{"compound": "bare Cu(100)", "system": "ordered monolayer of the alkyne C6H10 (R-C≡CH → RCC* + ½ H2, R = butyl), 3.94 molecules per nm², 1 per cell", "method": "rev-vdW-DF2", "remark": "this kind of calculation missed its lab check; such tilts were far too large", "tilt of the tails from the surface normal [degrees]": 57}